First-principles data

| crystal | symmetry | system | method | result |
|---|---|---|---|---|
| Ca2CuNiO6 | P4/mmm | - | DFT-PBE | magnetization M 0.11 μB per atom |
| Hf3ZrO8 | Pmm2 | - | HSE03 | calculated smallest valence-to-conduction band gap at the same k-point 5.968 eV |
| FeVN2Cl2 | P-6m2 | -2% axial strain in the [1-100] direction | rev-vdW-DF2 | unit-cell edge length a 3.131 Å; lattice parameter c 10.56 Å; crystallographic density D_x 3.755 g cm⁻³; mean nearest-neighbour distance 2.039 Å; shortest center-to-vertex distance in the Fe coordination polyhedron 2.403 Å; maximum distance from Fe to its first-shell neighbors 2.415 Å |
| Cs2Tl2I3Cl3 | R3m | ε_biax = -1% in the (0001) plane | DFT-PBE | calculated smallest valence-to-conduction band gap at the same k-point 0.880 eV |